Calculated properties

Within r2SCAN, NaAlSeS (Cc) is found to have a magnitude of the S quadrupole coupling constant of 10.7 MHz and a highest S NQR frequency of 5.81 MHz.

Within r2SCAN, EuCo2As2 (I4/mmm) is found to have a Eu-site Vzz of -4.26 ×10²¹ V/m², an asymmetry parameter of the electric field gradient at Eu of 0.00, a magnitude of the Eu quadrupole coupling constant of 93.1 MHz, a highest Eu NQR frequency of 27.9 MHz, a Co-site Vzz of -2.59 ×10²¹ V/m² and an asymmetry parameter of the electric field gradient at Co of 0.00.

Sr2Pt8P (Amm2, orthorhombic) was studied in r2SCAN, where its D(EF) equals 0.40 per eV per atom.

Zn3InAlO6 (R3m) was studied in r2SCAN shifted to the HSE06 gap, where its direct absorption edge (α = 1 μm⁻¹) equals 3.15 eV, its calculated absorption onset relative to the band gap equals 0.04 eV, its direct absorption edge (α = 10 μm⁻¹) equals 4.69 eV, its direct-transition absorption coefficient α(589 nm) equals 0.00 per μm and its ideal solar cell efficiency η (thickness L = 0.5 μm, direct absorption) equals 2.9 %.

rhombohedral lanthanum iron oxide was studied in r2SCAN+U, where its net spin moment equals 0.00 Bohr magnetons per atom. In experiments on LaFeO3 (orthorhombic perovskite, Pnma), the saturation moment per atom is 0.0088 μB (single crystal, in a saturating field, weak ferromagnetic moment of canted antiferromagnet, bulk).

Within r2SCAN, In2Al (I4/mcm) is found to have a real relative permittivity (n² − k²) at 633 nm of -44 and an imaginary relative permittivity (2nk) at 633 nm of 20.

Within r2SCAN+rVV10, K3InP2 (Ibam, orthorhombic) is found to have an electron occupation of the 3p subshell per potassium atom of 6.0, a mean energy of the filled potassium 3p states measured from the valence band edge of -14.45 eV, an electron occupation of the 5s subshell per indium atom of 1.0, a mean energy of the filled indium 5s states measured from the valence band edge of -5.40 eV, an electron occupation of the 5p subshell per indium atom of 1.9 and an electron occupation of the 3p subshell per phosphorus atom of 4.4.

Within r2SCAN+U+rVV10, Cs3RbCo2Cl8 (P-3m1, trigonal) is found to have a magnitude of the Co quadrupole coupling constant of 9.84 MHz and a highest Co NQR frequency of 2.11 MHz.

YMn2Al2C (P4/mmm) was studied in r2SCAN, where its R at λ = 450 nm equals 45 %, its R at λ = 550 nm equals 48 %, its R at λ = 633 nm equals 55 % and its R at λ = 650 nm equals 56 %.

Y5Sn11 (Immm, orthorhombic) was studied in r2SCAN, where its R at λ = 450 nm equals 60 %, its R at λ = 550 nm equals 60 %, its R at λ = 633 nm equals 64 % and its R at λ = 650 nm equals 64 %.

Within r2SCAN, DyAgSe2 (I41md, tetragonal) is found to have an E(VB) − E(VB−1) of 0.00 eV.

Within r2SCAN, MgPt6Sb (Fm-3m, cubic) is found to have a D(EF) of 0.62 per eV per atom.

Rb2LaInBr6 (P21/c) was studied in r2SCAN+rVV10, where its nearest-neighbour bond length d(La–Br) equals 2.93 angstrom, its nearest-neighbour bond length d(In–Br) equals 3.19 angstrom and its nearest-neighbour bond length d(Rb–Br) equals 3.39 angstrom.

Within r2SCAN, Y3Ag (Pnma, orthorhombic) is found to have a D(EF) of 0.64 per eV per atom.

Within r2SCAN+U+rVV10, MgCo5MnO12 (P1, triclinic) is found to have a net spin moment of 0.11 Bohr magnetons per atom.

YZr2Zn (P4mm, tetragonal) was studied in r2SCAN, where its electron occupation of the 4d subshell per yttrium atom equals 2.3, its yttrium 4d band centre (filled states only, Fermi level at zero) equals -1.39 eV, its electron occupation of the 4d subshell per zirconium atom equals 3.1, its zirconium 4d band centre (filled states only, Fermi level at zero) equals -1.38 eV, its electron occupation of the 3d subshell per zinc atom equals 9.9 and its zinc 3d band centre (filled states only, Fermi level at zero) equals -7.29 eV.

Within HSE06, ScCrTe4 (Imma, orthorhombic) is found to have a calculated band gap Eg of 0.00 eV.

Within r2SCAN+U, GaPuO3 (Pnma, orthorhombic) is found to have an average Bader volume of Ga of 6.6 Å^3, an average Bader volume of Pu of 17.0 Å^3 and an average Bader volume of O of 11.3 Å^3.

Sc3RhPdPtGa3 (P-6, hexagonal) was studied in r2SCAN, where its Bader partial charge averaged over Sc sites equals 1.61 e, its Bader partial charge averaged over Rh sites equals -1.20 e, its Bader partial charge averaged over Pd sites equals -1.45 e, its Bader partial charge averaged over Pt sites equals -1.85 e and its Bader partial charge averaged over Ga sites equals -0.11 e.

Mg2ScTi3S8 (R-3m, rhombohedral) was studied in r2SCAN, where its ρλ along the worst axis equals 789 ×10⁻¹⁶ Ω m².

Within r2SCAN, Y2ZrRh3 (P-3m1, trigonal) is found to have an E_form of -0.84 eV atom⁻¹.

Within r2SCAN with spin–orbit coupling, NaRa2AmO6 (Fm-3m, cubic) is found to have a r2SCAN band gap with spin-orbit coupling of 1.67 eV.

Within r2SCAN, La2Ag3In (Fmmm, orthorhombic) is found to have a D(EF) of 0.75 per eV per atom.

HfSnTe4 (Cmc21, orthorhombic) was studied in HSE06, where its calculated min. direct gap equals 0.68 eV, its calculated band-gap energy (incl. SOC) equals 0.50 eV and its calculated Eg^dir (with SOC) equals 0.57 eV.

Li4InBr5 (P3m1, trigonal) was studied in r2SCAN+rVV10, where its CBM effective mass equals 0.99 m_0.

RbCH4 (Pnma, orthorhombic) was studied in r2SCAN+rVV10, where its unscreened intraband plasma energy equals 2.61 eV, its minimum unscreened plasma energy over polarizations equals 0.75 eV, its lowest plasmon excitation energy equals 2.46 eV, its threshold photon energy ħω_ib for interband absorption equals 12.23 eV, its extent of the optically clear region above the plasmon energy equals 9.77 eV and its localized surface plasmon resonance quality factor −ε1/ε2 at 633 nm equals 4.5.

Nb3Ru4Zn (P4/mmm, tetragonal) was studied in r2SCAN, where its real relative permittivity (n² − k²) at 633 nm equals 17 and its imaginary relative permittivity (2nk) at 633 nm equals 33.

Pd2PtAu6 (C2/m, monoclinic) was studied in r2SCAN, where its interband ε2 at 3 eV equals 9.3 and its interband ε2 at 5 eV equals 5.6.

Within r2SCAN, SrAlP (Pnma, orthorhombic) is found to have an average Bader volume of Sr of 19.4 Å^3, an average Bader volume of Al of 18.1 Å^3 and an average Bader volume of P of 36.4 Å^3.

Na3OsN3 (Cmcm, orthorhombic) was studied in r2SCAN, where its density of states effective mass for electrons equals 5.9 m_0, its effective DOS Nc (T = 300 K) equals 3.6e+20 per cm³, its energy distance from the lowest conduction band to the next equals 0.32 eV, its mh equals 6.7 m_0, its mh* (DOS) equals 7.5 m_0 and its 300 K effective density of valence-band states NV equals 5.1e+20 per cm³.

Within r2SCAN+rVV10, LiCaAcSe3 (P21/m) is found to have an E(VB) − E(VB−1) of 0.18 eV.

Within r2SCAN shifted to the HSE06 gap, Li2ErYSe4 (P2/m, monoclinic) is found to have a refractive index at 589 nm normal to the bc plane of 2.53, an index of refraction along b at a wavelength of 589 nm of 2.67 and a refractive index nc at 589 nm of 2.67.